- C₂GaNb₄Zn(101̄0) in No. 187: DFT-r2SCAN specific surface energy 2.04 J/m^2
- ordered Sn₀.₁₂₅Ge₀.₈₇₅(311) in No. 215: DFT-r2SCAN specific surface energy 0.99 J/m^2
- Al₂Ca₃O₆(101̄1) in No. 166: DFT-r2SCAN specific surface energy 0.99 J/m^2
- BCuHg₂Se₄(100) in No. 82: r²SCAN+rVV10 specific surface energy 0.46 J/m^2
- Fe₈Ga(112̄3) in No. 148: DFT-r2SCAN specific surface energy 2.42 J/m^2
- ClF₃Nb₈O₂₈Ta₄(010) in No. 65: DFT-r2SCAN specific surface energy 0.50 J/m^2
- O₁₂Tl₆W(0001) in No. 148: r²SCAN+rVV10 specific surface energy 0.73 J/m^2
- S₄SiSr₂(101̄) in No. 11: DFT-r2SCAN specific surface energy 0.32 J/m^2
- Sr5Ga6O14 in Cmc21, (110) surface: DFT-r2SCAN specific surface energy 1.01 J/m^2
- B₄NiSc(121) in No. 55, spin polarisation off: DFT-r2SCAN specific surface energy 2.21 J/m^2
- Bi₅Hg₂In(021) in No. 8: r²SCAN+rVV10 (remark: perhaps lowered by a distortion) specific surface energy 0.41 J/m^2
- Cu2ZnGeTe4 in I-4, (101) surface: r²SCAN+rVV10 specific surface energy 0.55 J/m^2